Crystal  Space group  System  Functional  Remark  Result
Cl2Rb  No. 139  +3% biaxial strain in the (110) plane, other dimensions held  BEEF-vdW  doubtful  hole mass (harmonic mean over directions) 2.377 m_e
Y4Ta2O11  P-1  -  r2SCAN meta-GGA  -  energy of formation -3.70 eV per atom
GeNi2Pd2Si  No. 99  -  DFT-LDA  doubtful: it includes the strain energy of another functional's geometry  energy of formation -0.61 eV per atom
Au2GeSrTe4  No. 23  -  r2SCAN meta-GGA  doubtful: it relaxed to a cell whose proportions differ from the given one's by over 8%  energy of formation -0.54 eV per atom
Na2Se3Si  No. 36  -0.5% biaxial strain in the (001) plane  M08-HX  -  calculated band gap 5.16 eV
NiAs-type beryllium telluride  No. 194  at 20 GPa  HSE06 hybrid DFT  -  volume 15.7 Å³ per atom
MoO8Ta2  No. 35  -  r2SCAN meta-GGA  -  hole mass (harmonic mean over directions) 2.371 m_e; median energy of the optical transitions 5.676 eV
AlMo3Pt12  No. 123  on the lattice of Cr3Pt12Al  DFT (PBEsol)  -  density of states within about 0.4 eV of the Fermi level 0.947 states/eV per atom; spin polarisation near the Fermi level 11.85 %; largest spin moment on one atom 1.252 μB
Be2CdTe3  No. 139  -  r2SCAN meta-GGA  -  calculated band gap 0.00 eV
C6Ti2V3W  No. 164  -  r2SCAN meta-GGA  -  calculated band gap 0.00 eV
AlBiSe  P21/m  -  r2SCAN+rVV10  doubtful: it includes the strain energy of another functional's geometry  energy of formation -0.49 eV per atom
Cd2MgY2Zn2  No. 1  -  HSE03  -  calculated band gap 0.00 eV
IrSi2  No. 225  -  DFT-LDA  -  volume 15.0 Å³ per atom
strontium nickelate (SrNiO3)  No. 186  -2.25% biaxial strain in the (11-20) plane  DFT (PBEsol)  -  volume 11.5 Å³ per atom
GeSc2Te4  I-4m2  -  MACE-MPA-0 (machine-learned potential)  -  volume 29.6 Å³ per atom
Ba2O6ScTa  No. 123  -  TPSS  doubtful: it includes the strain energy of another functional's geometry  energy of formation -3.22 eV per atom
BaCr2O5  No. 59  +1.5% uniaxial strain along [001]  AK13  -  net moment 0.00 μB per atom
As3Cd2CsMg2  No. 47  -  r2SCAN meta-GGA  -  calculated smallest direct gap 1.063 eV
Al7Lu3  No. 65  -  HSE06 hybrid DFT  -  volume 19.8 Å³ per atom
AgAl4GdGe2  No. 166  -  r2SCAN meta-GGA  -  density of states within about 0.2 eV of the Fermi level 0.193 states/eV per atom; spin polarisation near the Fermi level 6.87 %; largest spin moment on one atom 7.141 μB
La2Cr3Si  P63/mmc  -  r2SCAN meta-GGA  -  energy of formation 0.37 eV per atom
Co9CuTiW  No. 160  -  r2SCAN meta-GGA  doubtful  elastic constant C13 127.1 GPa; elastic constant C33 371.5 GPa; elastic constant C44 78.42 GPa; largest spin moment on one atom 1.642 μB; Poisson's ratio (Hill average) 0.337; longitudinal speed of sound in a polycrystal 5.702 km/s
Zr2WTi2C5  R-3m  at 4 GPa  DFT (PBEsol)  -  calculated band gap 0.00 eV
IrMn  No. 123  +3.6% shear strain between [110] and [001]  rVV10  -  net moment 0.00 μB per atom